DFT results

r²SCAN+rVV10 run on NiPtBi2 (P-3m1), (11-20) surface, 8.5 Å film finished: density of states within about 0.2 eV of the Fermi level = 0.528 states/eV per atom
LDA run on YOs2Si2 (yttrium osmium silicide) (No. 139), (100)-oriented surface, 6.2 Å film finished: density of states within about 0.2 eV of the Fermi level = 0.787 states/eV per atom